{"formula": "La4Sb3", "sg": "I-43d", "case": "Bi substituting for Sb, 1 in 12", "xc": "DFT (LDA)", "remark": "doubtful: it includes the strain energy of another functional's geometry", "substitution energy [eV]": 0.40}
{"formula": "RbCd4As3", "sg": "R-3m", "case": "Si dopant on an As site (8-fold site), site fraction 1/12", "xc": "DFT-PBEsol", "substitution energy [eV]": 0.94}
{"formula": "Al6AsP2Sb3", "sg": "Cm", "case": "Te dopant on an As site, site fraction 1/4", "xc": "SevenNet-l3i5 (machine-learned potential)", "substitution energy [eV]": 0.18}
{"formula": "PtSTe", "sg": "P3m1", "case": "Bi substituting for Te, 1 in 9", "xc": "DFT-PBEsol", "substitution energy [eV]": -0.04}
{"formula": "CaF2", "sg": "Fm-3m", "case": "Cl dopant on a F site, site fraction 1/32", "xc": "r2SCAN+rVV10", "substitution energy [eV]": 3.47}
{"formula": "InGaAl2O6", "sg": "R3", "case": "Ge dopant on an Al site (site 2 of 2), site fraction 1/8", "xc": "DFT (LDA)", "remark": "doubtful: it includes the strain energy of another functional's geometry", "substitution energy [eV]": 5.54}
{"formula": "Bi3SbSe3Te3", "sg": "P1", "case": "Ti dopant on a Bi site (site 1 of 3), site fraction 1/9", "xc": "DFT (LDA)", "remark": "doubtful: it includes the strain energy of another functional's geometry", "substitution energy [eV]": -0.94}
{"formula": "HfOS", "sg": "P213", "case": "As dopant on a S site, site fraction 1/8", "xc": "DFT-PBEsol", "substitution energy [eV]": 3.32}